First-principles data

When a P atom occupying an O lattice site (P_O) in trigonal Bi₂SrO₆ (#162) (substitution level 1/18) is calculated with DFT (r2SCAN), the ΔE_sub is 1.94 eV. When the (11-20) surface of Zr4GaPN2 (P-6m2) (6.6 Å film) is calculated with DFT (PBEsol), the electronic density of states near the Fermi level (within about 0.2 eV) is 0.538 states/eV per atom. When a neutral Hf vacancy in HfTiIr4Zn2 (P4/mmm) (32-atom cell, from the pure elements) is calculated with TM (remark: doubtful: it includes the strain energy of another functional's geometry), the E_form is 5.62 eV. We ran DFT (r2SCAN) on tetragonal Ni₆RhW (#139) and found that its electronic density of states near the Fermi level (within about 0.2 eV) is 0.966 states/eV per atom, its near-EF spin polarization is -39.48 % and its largest atomic spin magnetic moment is 0.646 Bohr magnetons. We ran r²SCAN+D3(BJ) on a two-dimensional (2D) nanosheet of monoclinic Pt₂IrS₆ (#12) (2 monolayers) and found that its electronic density of states near the Fermi level (within about 0.2 eV) is 0.399 states/eV per atom. We ran DFT (r2SCAN) on Ba2Ag6As5 (I4/mmm) and found that its electronic density of states near the Fermi level (within about 0.4 eV) is 0.214 states/eV per atom. When a Ga atom occupying a Sn lattice site (Ga_Sn) in tetragonal Sn₂CuPd₉ (#123) (substitution level 1/4) is calculated with hybrid DFT (HSE06), the electronic density of states near the Fermi level (within about 0.4 eV) is 0.522 states/eV per atom. When W7Ag (Cmmm) is calculated with EAM (force field), the lowest Γ-point phonon frequency excluding acoustic modes (imaginary reported as negative) is 36.32 cm-1. When a neutral Co interstitial in Ta2Co3Au2 (R-3m) (28-atom cell) is calculated with r²SCAN+rVV10 (remark: doubtful: the cells may be in different spin or electronic states, so their differences needn't come from the stated change), the electronic density of states near the Fermi level (within about 0.4 eV) is 0.553 states/eV per atom. When tetragonal Cd₅STe₄ (#119) is calculated with hybrid DFT (HSE06), the unit-cell parameter a is 4.555 Å, the c lattice constant is 31.96 Å, the mass density is 5.532 g/cc, the mean nearest-neighbour distance is 2.764 Å and the shortest interatomic distance is 2.618 Å. When rhombohedral CsBrF₆ (#166) is calculated with hybrid DFT (HSE06), the unit-cell parameter a is 8.110 Å, the c lattice constant is 8.174 Å, the mass density is 3.496 g/cc, the mean nearest-neighbour distance is 2.029 Å and the mean separation ⟨d⟩ between cesium and its 12 closest neighbors is 3.268 Å. When the (11-20) surface of Cd3ZnS3Te (P3m1) (6.2 Å film) is calculated with hybrid DFT (HSE06), the surface energy is 0.24 J/m^2. We ran DFT (PBEsol) on rhombohedral Pd₃IrAs₈ (#148) and found that its electronic density of states near the Fermi level (within about 0.4 eV) is 0.331 states/eV per atom. We ran hybrid DFT (HSE06) on a neutral Ag-on-Pd antisite (Ag_Pd) (site 4 of 4) in tetragonal AgPd₉Pt₂ (#123) (24-atom simulation cell, with respect to the elemental phases) (remark: doubtful: it includes the strain energy of another functional's geometry) and found that its E_form is -0.14 eV. We ran DFT (PBEsol) on a (010)-oriented film of Mo₃Ti (around 9 Å thick, {110} surface in the parent cubic setting) and found that its electronic density of states near the Fermi level (within about 0.2 eV) is 1.007 states/eV per atom. We ran SOGGA on cubic CuAg₂Mg (#225) (remark: doubtful: it includes the strain energy of another functional's geometry) and found that its formation energy is -0.06 eV atom⁻¹. When the (100) surface of CsPbBr3 (Cmcm) (4.5 Å film) is calculated with HISS+SOC, the electron affinity χ is 3.24 eV. When a W atom occupying a Mo lattice site (W_Mo) (site 2 of 3) in tetragonal Mo₆VNb (#123) (substitution level 1/24) is calculated with DFT (r2SCAN), the electronic density of states near the Fermi level (within about 0.4 eV) is 0.510 states/eV per atom. We ran MS-B86bl on cubic NiRhV₆ (#200) and found that its formation energy is -0.27 eV atom⁻¹. When a neutral Co vacancy in ScHfCo4 (F-43m) (24-atom cell, from the pure elements) is calculated with DFT (r2SCAN) (remark: doubtful: the cells may be in different spin or electronic states, so their differences needn't come from the stated change), the E_form is -0.19 eV. When a P atom occupying a C lattice site (P_C) in monoclinic SnC₂O₄ (#15) (substitution level 1/12) is calculated with DFT (LDA) (remark: doubtful: it includes the strain energy of another functional's geometry), the ΔE_sub is -0.18 eV. When a Sb atom occupying a Se lattice site (Sb_Se) (next to 3 Pt) in trigonal PtSn₃S₆Se₂ (#156) (substitution level 1/6) is calculated with TASK (remark: doubtful), the total magnetization of the cell is 0.125 Bohr magnetons and the largest atomic spin magnetic moment is 0.018 Bohr magnetons. When the tetragonal Sn₂ZnBeAs₄(1 0 0) surface (#121) (film thickness 11.5 Å) is calculated with DFT (r2SCAN) (remark: doubtful: the gap is so narrow that the bands may be crossed or inverted), the calculated energy gap is 0.07 eV. When the orthorhombic PdCsCl₃(1 1 0) surface (#72) (film thickness 8.3 Å) is calculated with TASK, the electron affinity χ is 4.07 eV. We ran DFT (PBEsol) on the orthorhombic CoHfSi₃(1 0 0) surface (#65) (film thickness 3.8 Å) and found that its electronic density of states near the Fermi level (within about 0.2 eV) is 0.831 states/eV per atom. We ran DFT (r2SCAN) on P substituting for S (4-fold site) in Rh3S8 (R-3) (1 in 24) and found that its electronic density of states near the Fermi level (within about 0.4 eV) is 0.304 states/eV per atom. We ran r²SCAN+rVV10 on a two-dimensional (2D) nanosheet of rhombohedral MnCa₂I₆ (#148) (1-layer-thick film) and found that its mean nearest-neighbour distance is 2.976 Å, its distance between the outermost atomic planes is 3.462 Å and its unit-cell parameter a is 7.551 Å. We ran HISS on a (101̄1)-oriented film of Al₇Ta₆ (thickness ~13 Å, Ge replacing the outermost Al atoms) and found that its electronic density of states near the Fermi level (within about 0.2 eV) is 0.438 states/eV per atom. We ran TM on Sb substituting for V (site 1 of 2) in TaWV2S8 (Pmm2) (1 in 4) (remark: doubtful) and found that its total magnetization of the cell is 2.27 Bohr magnetons. When the hexagonal MgCN₂(112̄0) surface (#194) (film thickness 8.1 Å) is calculated with r²SCAN+rVV10, the surface energy is 1.00 J/m^2. When a neutral B-on-Ge antisite (B_Ge) in orthorhombic Mn₅B₂Ge (#69) (supercell of 32 atoms) is calculated with SOGGA11, the electronic density of states near the Fermi level (within about 0.4 eV) is 0.993 states/eV per atom, the near-EF spin polarization is 18.16 %, the total magnetization of the cell is 26.72 Bohr magnetons and the largest atomic spin magnetic moment is 1.568 Bohr magnetons. When a Pb atom occupying a Sn lattice site (Pb_Sn) in orthorhombic SnMg₂GeN₄ (#31) (substitution level 1/4) is calculated with DFT (LDA) (remark: doubtful: it includes the strain energy of another functional's geometry), the ΔE_sub is 1.87 eV.